With DFT (PBE), we obtain for Ga substituting for Al in V3Al in Pm-3n (1 in 8) a density of states within about 0.4 eV of the Fermi level of 1.467 states/eV per atom, a spin polarisation near the Fermi level of -7.20 %, a net spin moment of the cell of 7.931 μB and a largest spin moment on one atom of 0.261 μB.